LDA run on Pt3S2Se4 (space group P-3m1, trigonal), Se_Pt^0 defect (next to 3 S and 3 Se), 36-atom cell (remark: doubtful: the average over energy may be far from the value at the Fermi level itself, and can even change the other way) finished: density of electronic states g(E) within roughly 0.4 eV on either side of the Fermi level = 0.248 states/eV per atom
optB88-vdW run on TiWAl6 (space group Cmmm, orthorhombic), Va_Ti^0 defect, 32-atom cell finished: density of electronic states g(E) within roughly 0.4 eV on either side of the Fermi level = 0.312 states/eV per atom
PBEsol run on Ti3C2F (space group P-4m2, tetragonal), P_C defect, 1 in 8 finished: density of electronic states g(E) within roughly 0.4 eV on either side of the Fermi level = 0.683 states/eV per atom
LDA run on δ-TiH2 (space group Fm-3m), W substituting for Ti, 1 in 16 finished: density of electronic states g(E) within roughly 0.4 eV on either side of the Fermi level = 0.457 states/eV per atom
PBEsol run on RhNiAs (space group P4/nmm, tetragonal), Va_Ni^0 defect, 24-atom cell finished: density of electronic states g(E) within roughly 0.4 eV on either side of the Fermi level = 0.265 states/eV per atom
r2SCAN run on MnNi3Al2 (space group P4/mmm, tetragonal), Pd_Ni defect (next to 8 Al), 1 in 12 finished: density of electronic states g(E) within roughly 0.4 eV on either side of the Fermi level = 0.482 states/eV per atom, electron spin polarization in an energy window around E_F = -27.42 %, net spin magnetisation per cell = 18.76 Bohr magnetons, maximum atom-resolved spin moment = 3.825 Bohr magnetons
PBE run on TiNbCo4 (space group F-43m, cubic) finished: density of electronic states g(E) within roughly 0.4 eV on either side of the Fermi level = 1.457 states/eV per atom, electron spin polarization in an energy window around E_F = -7.82 %, maximum atom-resolved spin moment = 0.328 Bohr magnetons
vdW-DF-cx run on NiS (space group P-3m1), Se substituting for S, 1 in 18 finished: density of electronic states g(E) within roughly 0.4 eV on either side of the Fermi level = 0.756 states/eV per atom